Simulation summary

Co3NiSi4Zr2 (P-4m2) by PBEsol → total magnetic moment per atom 0.06 μB per atom
Mn2SeTe (Pmmn) by SCAN+rVV10 (remark: not the ground state) → total magnetic moment per atom 2.49 μB per atom
Co2PtNi (P4/mmm) by HSE06 → total magnetic moment per atom 1.33 μB per atom
CoCu (Pm-3m) by PBEsol → total magnetic moment per atom 0.72 μB per atom
IrCo5Ni (Cmmm), +2% biaxial strain in the (100) plane by r2SCAN → total magnetic moment per atom 1.53 μB per atom
BrCsFeI2 (C2/m), spins 120° spiral by PBEsol → total magnetic moment per atom 0.00 μB per atom
Se4VZn2 (I-4), +2.4% biaxial strain in the (001) plane by MGGAC → total magnetic moment per atom 0.14 μB per atom
CsMnO6Os (P-31m) by PBEsol → total magnetic moment per atom 0.19 μB per atom